{"compound": "Rb2NbCl6", "space_group": "Fm-3m", "method": "r²SCAN+rVV10", "mean Bader basin volume V_Bader of Rb [Å^3]": 27.0, "mean Bader basin volume V_Bader of Nb [Å^3]": 11.9, "mean Bader basin volume V_Bader of Cl [Å^3]": 30.0}
{"compound": "RbHgSiTe3", "space_group": "C2/m", "method": "r²SCAN+rVV10", "mean Bader basin volume V_Bader of Rb [Å^3]": 29.6, "mean Bader basin volume V_Bader of Hg [Å^3]": 31.0, "mean Bader basin volume V_Bader of Si [Å^3]": 16.2, "mean Bader basin volume V_Bader of Te [Å^3]": 44.7}